With r²SCAN, we obtain for a Zn atom (bonded to 4 O and 1 H; to 4 O without the defect; 1.79 Å from the defect) at interstitial H (charge -1; as H on metal; nearest metals Zn at 1.7 Å, Zn at 1.8 Å, In at 2.2 Å, Zn at 2.5 Å and In at 3.2 Å) in amorphous-phase InGaZnO<sub>4</sub> (remark: not checked against measurements; a learned potential made the glass; usually not the lowest form at this charge; without the cell's charged background, about 0.2 eV higher per unit of positive charge; with the core hole its sign may differ) an initial-state zinc 1s core-electron binding energy minus its mean value in the film without defects of -0.01 eV and an initial-state Zn 1s core-level shift (CLS) from the same atom's binding energy in the pristine structure of -0.15 eV.